First-principles data

free-standing (100) slab of polar orthorhombic (Pca21) ZrO<sub>2</sub> with 4 cation layers, c as the polar axis, unpassivated / one-shot HSE06 on r2SCAN+rVV10 orbitals and geometries (remark: not checked against measurements; it may have no barrier to the lower form; only metastable; the k-mesh can miss a band edge) / electron affinity (from the bulk band edge, face with the higher vacuum level) 3.19 eV / electron affinity (from the bulk band edge, face with the lower vacuum level) 2.85 eV
a free-standing (100) film of 12 cation layers cut from antipolar orthorhombic (Pbca) HfO2, indexed on a 10.0 × 5.2 × 5.0 Å cell, bare / one-shot HSE06 on r2SCAN+rVV10 orbitals and geometries (remark: not checked against measurements; the k-mesh can miss a band edge) / electron affinity (from the bulk band edge, mean of both faces) 2.50 eV
unsupported 6-cation-layer Hf<sub>0.5</sub>Zr<sub>0.5</sub>O<sub>2</sub> (001) slab cleaved from the tetragonal P42/nmc phase, indexed on a 3.6 × 3.6 × 5.2 Å cell, Hf and Zr in alternate planes, at +3% biaxial strain, bare, held to its symmetry / HSE06 on r2SCAN+rVV10 geometries (remark: not checked against measurements; keeps its phase only while its symmetry is held; the k-mesh can miss a band edge) / electron affinity (from the bulk band edge, mean of both faces) 3.22 eV
a free-standing (101) film of 6 cation layers cut from rutile (P42/mnm) TiO2, 2×1 cell, with 7 H2O taken up on each face per 50 Å² cell / one-shot HSE06 on r2SCAN+rVV10 orbitals and geometries (remark: not checked against measurements; some molecules are loosely bound and turn easily; sensitive to the arrangement of H; one-shot gaps come out too wide in this compound; the k-mesh can miss a band edge) / electron affinity (from the bulk band edge, face with the higher vacuum level) 3.74 eV / electron affinity (from the bulk band edge, face with the lower vacuum level) 3.62 eV